T-phase (P42/nmc) Hf0.5Zr0.5O2 (001) film with 8 layers of metal ions and vacuum on both sides, indices defined for lattice constants 3.6, 3.6, 5.2 Å, hafnium and zirconium occupying alternate planes, double-sided adsorption with 2 H2O per side in a 26 Å² cell | r2SCAN+rVV10 (remark: not checked against measurements; it may have no barrier to the lower form; sensitive to the arrangement of H; only metastable) | d_7,8 (cation layers numbered from the higher-E_vac surface): 2.593 Å